First-principles data

r2SCAN+rVV10 gives the reaction O-H* + CCTBA → O-Co2(CO)6(C6H10·H)* (CCTBA = dicobalt hexacarbonyl tert-butylacetylene) on methylated amorphous SiO2 (a model of SiOCH), with 2.8 Si-CH3 and 1.4 OH per nm² (1.45 nm² cell) (remark: not checked against measurements; one patch of a glass that a learned potential made; the slab may have a lower form) a ΔE_r for forming the adsorbed products from the non-interacting reactants of 0.21 eV.

optB88-vdW//r2SCAN+rVV10 predicts that Mo(CO)6 adsorbed on a full inhibitor layer of trimethoxy(phenyl)silane (bound by SiPh(OMe)3 → SiC8H11O2* + CH3O*; 1.1 per nm²), less one molecule per cell, on bare TiN(100) slab (A = 1.78 nm² per cell) (remark: not checked against measurements; its electronic state is in doubt) has an adsorption energy for molecular (undissociated) adsorption, negative if favourable of -1.74 eV.

r2SCAN+rVV10 predicts that bis(ethylcyclopentadienyl)ruthenium adsorbed on a full inhibitor layer of 1-hexene (bound by BuCHCH2 → C6H11* + ½ H2; 2.7 per nm²), less one molecule per cell, on bare copper(111) (A = 1.48 nm² per cell) (remark: not checked against measurements; the inhibitors move aside, over an unknown barrier) has an adsorption energy for molecular (undissociated) adsorption, negative if favourable of -1.24 eV.

transition-state theory on rev-vdW-DF2//r2SCAN+rVV10 gives HfCl4 adsorbed on a full inhibitor layer of 1,3-diisopropylimidazol-2-ylidene (bound by IiPr → C9H15N2* + ½ H2; 1.9 per nm²) on bare ruthenium(0001) (1.57 nm² supercell, gas pressure 10 Pa) (remark: not checked against measurements; with estimated vibrations) a lg θ_eq for molecular adsorption at 250 °C, with no reactions considered of -9.4.

transition-state theory on r2SCAN+rVV10 predicts that methoxo(methyl)bis(methylcyclopentadienyl)hafnium adsorbed on a full inhibitor layer of aniline (bound by aniline → C6H6N* + ½ H2; 2.7 per nm²), less one molecule per cell, on bare tungsten(110) (1.48 nm² supercell, gas pressure 10 Pa) (remark: not checked against measurements; with estimated vibrations) has a lg θ_eq for molecular adsorption at 250 °C, with no reactions considered of -4.0.

HSE06-D3(BJ)//r2SCAN+rVV10 gives the reaction MoCl5 → MoCl4* + Cl* on OH-terminated monoclinic HfO2(-111) (2.3 terminal and 2.3 bridging OH nm⁻²) (A = 1.31 nm² per cell) (remark: r2SCAN+rVV10 missed its lab check on barriers; a higher saddle may lie on the way; an unconfirmed saddle; includes a rearrangement of the surface; other bonds change too; the saddle covers only part of the step; the saddle may be that of another motion) an activation barrier relative to the adsorbed state of 0.26 eV.

transition-state theory on rev-vdW-DF2//r2SCAN+rVV10 gives H2 adsorbed on a full inhibitor layer of 2,2,6,6-tetramethyl-3,5-heptanedione (enol) (bound by Hthd → C11H19O2* + ½ H2; 1.3 per nm²) on bare Mo(110) (1.54 nm² cell) (remark: r2SCAN+rVV10 missed its lab check on layers' densities and losses; a bond of the adsorbed molecule is much longer than in the gas) an activation energy of non-dissociative desorption at 250 °C (Arrhenius) of 0.33 eV, a decadic logarithm of the molecular desorption rate constant in s⁻¹ at 150 °C of 10.6, a decadic logarithm of the molecular desorption rate constant in s⁻¹ at 250 °C of 11.4, a decadic logarithm of the molecular desorption rate constant in s⁻¹ at 350 °C of 11.9 and a decadic logarithm of the molecular desorption rate constant in s⁻¹ at 450 °C of 12.2.